DD-PBE0 + transition-state theory with r²SCAN prefactors gives an O vacancy in amorphous In-Zn oxide (In:Zn = 1:3) (153-atom sample no. 6) (remark: a learned potential made the glass; not checked against measurements; corrected for the glass's own relaxation) an effective activation energy of defect diffusion, charge state +2, 100 to 400 °C of 1.41 eV and a log10 of the pre-exponential factor of the diffusion coefficient in cm²/s, q = +2, from 100 to 400 °C of -0.2.

PBEsol ΔSCF on HSE06 geometries gives a Zn atom (bonded to 3 O at 1.89 to 2.07 Å and 1 F at 2.09 Å; bonded to the added F; 1.8 Å into the amorphous InGaZnO4 from the interface) at an O vacancy with added F (charge +1; 2.3 Å into the amorphous InGaZnO4 from the interface) in a stack of amorphous Al2O3 on amorphous InGaZnO4 (remark: atoms' shifts narrowly missed their lab check; one small model of the interface) a Zn 2p BE shift (reference: mean peak position inside the amorphous InGaZnO4, defect absent) of 0.81 eV, a Zn 2p core-level shift in the initial-state approximation, relative to the average for atoms inside the amorphous InGaZnO4 in the absence of the defect of 0.54 eV and a final-state contribution to the Zn 2p core-level shift relative to the mean line inside defect-free amorphous InGaZnO4 of 0.27 eV.

HSE06 on r²SCAN geometries predicts that an In atom (bonded to 5 O; 3.73 Å from the defect) at an O vacancy holding two H (charge 0; as two H on metals; the missing O was bonded to 4 In; nearest metals In at 1.8 Å, In at 2.4 Å, In at 2.5 Å, In at 3.1 Å and In at 3.7 Å) in am-In2O3 (remark: such values missed their lab check, which had only other elements; a learned potential made the glass; the sign means little, as η is near 1) has a ¹¹⁵In C_Q of 166 MHz.

HSE06-D3(BJ)//r²SCAN+rVV10 predicts that the reaction SiH4(g) → SiH3* + H* (dissociative adsorption; SiH3 goes to the As atom and H to the Ga atom) at the two atoms of one dimer (bare Ga and bare As) on clean GaAs(001)-c(4×4)α surface (dimer in the middle position of its block, in-plane cell area 1.28 nm²) (remark: r2SCAN+rVV10 missed its lab check on barriers) has an activation barrier relative to the adsorbed state of 1.09 eV, a transition-state energy relative to the separated reactants of 0.63 eV, a ΔE‡_rev of 1.33 eV and an effective energy barrier (largest climb from any state to any later state on the path) of 1.09 eV.

RPBE//rev-vdW-DF2 gives the reaction SiCl3F* → SiCl3* + F* on Si-terminated C54-TiSi2(111) (remark: DFT didn't follow the whole path; the reactant is unbound in this method, so this means little) an Ea from the adsorbed reactant of 1.00 eV.

BEEF-vdW on rescaled rev-vdW-DF2 geometries gives the P adatom on the mixed Al/Co-terminated CoAl(110) surface (1.5 × 10¹⁴ P atoms/cm², lowest-energy position) (remark: the same calculation in rev-vdW-DF2 missed its lab check on pure metals) a ΔE_P = E(P*) + (3/2) E(H2, gas) − E(*) − E(PH3, gas) of -1.38 eV.

r²SCAN+rVV10 predicts that a surface Mo atom (bonded to 10 Mo, and to N of the adsorbate; 0.1 Å above the adsorbate-free surface's top heavy atom; one of 2 alike) beside intact adsorbed 1,2,4-triazole on clean Mo(110) (surface concentration Γ = 0.89 nm⁻²) has a min. Mo-Mo bond distance of 2.68 angstrom, a longest Mo-Mo bond distance of 3.20 angstrom and an interatomic distance of the Mo-N bond (substrate to adsorbate) of 2.16 angstrom.

ωB97M-V/SMD//B3LYP-D4 predicts that HF-mediated Si–Sn bond scission in the SiGeSn model cluster SiF3-SnH3 in water (3 additional explicit H₂O, etchant at 1 mol L⁻¹, associative reaction path) (remark: this method missed its lab check; in ωB97M-V/SMD it lies below a neighboring minimum, so is no barrier from that side) has a TS4 Gibbs energy ΔG referenced to the separate reactants at 25 °C (transfer of hydrogen) of 36.3 kJ/mol.

r²SCAN gives a V_Si-H_i pair in quartz (SiO2) (space group #154) (charge -3, C1 symmetry, local vibrational mode: the 2nd highest of 3, a bend or wag of H across its bond to O) (remark: may depend on the cell's size and k-points; may lie within the host's longitudinal optical band) a fractional contribution of the defect's hydrogen atom to the kinetic energy of the mode of 0.81, a mode kinetic energy fraction on O at 1.05 Å from the defect's H of 0.04 and an inclination to the c axis of the motion of the hydrogen atom in the defect of 21 deg.

r²SCAN gives a regular Si-O bond near the interface of HfO2/SiO2 on Si0.75Ge0.25(001) strained to Si (0.5 Å into the amorphous SiO2 from interface 1, the upper (001) face of Si0.75Ge0.25 against SiO2, total charge 0, reaction: Si-O + NH3 → Si-NH2 + H-O) (remark: one path at one site in one model; not checked against measurements) an energy of the initial state with respect to the neutral site plus free NH3 of -1.89 eV and an energy of the transition state with respect to the neutral site plus free NH3 of 1.23 eV.

RPBE on rescaled r²SCAN geometries predicts that P trapped at a vacancy of Ni in NiSi (space group Pnma) (P next to 5 Ni and 3 Si, one Si atom moved from its own site to a site of Ni, including the vacancy's formation, P taken from P2 gas, removed Ni referred to the pure element) (remark: not checked against measurements) has an E_sol (no ZPE) of 2.06 eV and a ΔE_sol (with r2SCAN ZPE correction) of 2.10 eV.

r²SCAN+rVV10 gives the reaction [C4H10O3P]H* + Hf(OtBu)4 → [C4H10O3P]Hf(OtBu)3* + tBuOH (Hf(OtBu)4 = tetrakis(tert-butoxo)hafnium) at a full inhibitor layer of butylphosphonic acid (bound by BuPO3H2 + OH* → PC4H10O3* + H2O; 3.3 per nm²) on amorphous HfO2 with 6.7 OH per nm² (1.19 nm² cell) (remark: one patch of a glass that a learned potential made) a reacting H-O distance at the transition state (shorter of two) of 1.06 angstrom, a longer of the two H-O distances involved in the reaction at the transition state of 1.40 angstrom, a reacting Hf-O distance at the transition state (shorter of two) of 2.14 angstrom and a longer of the two Hf-O distances involved in the reaction at the transition state of 2.86 angstrom.

transition-state theory on r²SCAN+rVV10 (no better than guessing on published processes) predicts that the initial uptake of tetrakis(dimethylamido)hafnium after the inhibitor butylphosphonic acid (100 Pa; a full layer wherever it stays) on bare molybdenum(110) versus amorphous HfO2, OH coverage 6.7 nm⁻² (precursor pressure of 10 Pa) (remark: this method missed its lab check on sticking probabilities; first steps on ideal surfaces, not a film's selectivity; one patch of a glass that a learned potential made; this approach missed its lab check on selectivity; uptake on HfO2 is rough; uptake on Mo(110) may be too low) has a log10 of the uptake rate ratio of Mo(110) to HfO2 at 150 °C of -61.2, a log10 of the uptake rate ratio of Mo(110) to HfO2 at 250 °C of -49.2 and a log10 of the uptake rate ratio of Mo(110) to HfO2 at 350 °C of -41.1.

PBE0-D3(BJ) predicts that gaseous ScCl3(thf) (thf: tetrahydrofuran) has an interatomic distance between the central scandium atom and the chlorine atom of the ligand of 2.300 angstrom, an interatomic distance between the central scandium atom and the oxygen atom of the ligand of 2.106 angstrom, an IAO partial charge of the central Sc atom of 1.25 e and an atoms-in-molecules (AIM) charge of the central Sc atom of 2.02 e.

r²SCAN+rVV10 gives a pseudomorphic Cu overlayer on TiN(111) with a complete O layer occupying the next N lattice sites (film thickness of 2 monolayers) (remark: an idealized termination) an E_vac − EF of 4.06 eV, a min. distance, first deposited layer to substrate oxygen atoms of 1.93 angstrom, a net Bader charge per atom of the first layer of 0.26 e, a top-layer spin magnetic moment per atom (Hirshfeld, absolute value) of 0.00 μB and a top-layer d-band center, εd − EF of -2.20 eV.

scalar-relativistic MP2 gives an isolated N⁰–Al⁰ atom pair (lowest electronic state found, unrestricted calculation) (remark: unlike r2SCAN's) a twice the total spin projection (2S_z) at 0.125 Å of 2 and a twice the total spin projection (2S_z) at 1.5 Å of 0.00.